Simulation summary

Within r2SCAN meta-GGA, AcMgZn2In [No. 119] is found to have a main component Vzz of the EFG tensor at Zn of 0.61 ×10²¹ V/m², a quadrupole asymmetry parameter for zinc of 0.60, an unsigned quadrupole coupling constant (QCC) of Zn of 1.81 MHz, a highest Zn NQR frequency of 0.511 MHz, a main component Vzz of the EFG tensor at In of -3.80 ×10²¹ V/m² and a quadrupole asymmetry parameter for indium of 0.00. Within r2SCAN meta-GGA, Ti6Co2N [P21/c] is found to have an average interband dielectric loss factor ε″ over the 800–2500 nm band of 41.